Simulation summary

AlSbI (#164) / an independent-particle absorption spectrum (r2SCAN, shifted to HSE06's gap) / electronic contribution to the relative permittivity at the independent-particle level 6.98 / computed absorption onset offset E_onset − Eg 0.53 eV
Rb2Ni3Se4 (#69) / r2SCAN+rVV10 / mh* along the heaviest direction 35.68 m₀ / energy separation between the highest and second-highest valence bands at the VBM k-point 0.44 eV / minimum energy separation to the next conduction band for states near the CBM 0.45 eV / minimum splitting between the top two valence bands near the VBM 0.27 eV / average effective mass of the heavier carrier 1.48 m₀
Na3Li4Zn3Cl13 (#173) / r²SCAN / mass per unit volume 2.30 g cm⁻³ / energy relative to competing phases 29 meV/atom / atomization energy per atom 3.13 eV atom⁻¹
double perovskite Ca2AlTaO6, temperature: 300, grain: 20 / GGA-PBEsol / lattice thermal conductivity along the most conductive direction at 300 K from the Boltzmann transport equation with PBEsol 6.53 W/(m K) / average lattice thermal conductivity of the isotopically pure crystal at 300 K (BTE, PBEsol) 6.14 W/(m K) / PBEsol-BTE ratio of four-phonon to total scattering for heat-transporting modes at T = 300 K 6 % / MFP above which phonons contribute half of κL at 300 K from the Boltzmann transport equation with PBEsol 36.0 nm
NaCaSb (Pnma) / r²SCAN / enthalpy of formation -0.93 eV atom⁻¹
CaNd3ON3 (#123) / HSE (remark: 4f levels left out) / computed minimum direct band gap 0.75 eV
LiBiO2 (#15) / r²SCAN / average electron effective mass 0.46 m₀
CsRb2 (#194) / r²SCAN / lowest principal value of ρe-ph at 300 K from the r2SCAN functional 7.49 μΩ-cm / maximum-to-minimum directional resistivity ratio from the r²SCAN functional 1.32 / ρph(77 K) from Ziman's formula with r2SCAN 2.04 μΩ-cm / phonon-limited temperature coefficient of resistivity α (r2SCAN, 300 K) 0.33 % per K / electron transport lifetime τtr at 300 K (Drude model, r2SCAN) 51.5 fs / r2SCAN plasma frequency 3.42 eV
RbLiGe2I6 (#146) / r²SCAN / mass per unit volume 4.03 g cm⁻³ / energy relative to competing phases 45 meV/atom / atomization energy per atom 2.53 eV atom⁻¹
ThBeSi (#194) / r²SCAN / r2SCAN resistivity of a square wire of width 8 nm at 300 K 41.9 μΩ-cm
ScNi2Si2 (I4/mmm) / GGA-PBEsol / intrinsic resistivity at 300 K 15.3 μΩ-cm
Ga(H2PO2)3 (#167) / r²SCAN / net magnetization 0.00 μ_B/atom
Zn3TeO6 (#146) / a calculation of effective masses (r2SCAN on HSE06's structure, without spin-orbit coupling) / average effective mass of holes 3.62 m₀ / m*_DOS,e 0.26 m₀ / lightest principal electron mass 0.26 m₀ / effective electron mass mn* in the direction of largest mass 0.27 m₀ / energy of the next band above the CBM at the same k-point, relative to the CBM 4.40 eV / m*_DOS,h 7.39 m₀
Pt2GeSiSe2 (#146) / r2SCAN+rVV10 / average electron effective mass 0.45 m₀
GaAlN2 (#156), temperature: 300 / Boltzmann equation in PET-MAD (on a structure that the potential relaxed and DFT didn't) / phonon MFP at 50% of cumulative κL at 300 K from the Boltzmann transport equation with an MLIP 202.8 nm
Ga2ICl7 (#5) / HSE / computed band gap 3.15 eV
Cs2LuF5 (#44) / r²SCAN / enthalpy of formation -3.65 eV atom⁻¹
Ta3Ir3ZnSb2 (Imm2) / HSE / enthalpy of formation -0.64 eV atom⁻¹
BaCdTiSe4 (#82) / HSE / computed band gap 1.80 eV
KNaSn2O3 (P1) / GGA-PBEsol / enthalpy of formation -1.44 eV atom⁻¹
PbLu2S4 (#62) / r²SCAN / volume 23.5 Å³/atom
BiPS4 (P-1) / r2SCAN+D4 / mass per unit volume 4.13 g cm⁻³ / energy relative to competing phases -26 meV/atom [experimental value: BiPS4 (Ibca): density = 4.18 g/cm³ (single crystal, directly measured density)]
K2WO4 (C2/m) / r2SCAN+rVV10 / pressure coefficient of the mean refractive index 14.20 10⁻³ per GPa / maximum acousto-optical figure of merit n⁶p²/(ρv³) for longitudinal sound waves 9.40 10⁻¹⁵ s³/kg / largest Brillouin scattering figure of merit n⁷p²/ρv 144.2 10⁻⁹ m² s/kg
YCoC2 (#9) / r²SCAN / enthalpy of formation -0.39 eV atom⁻¹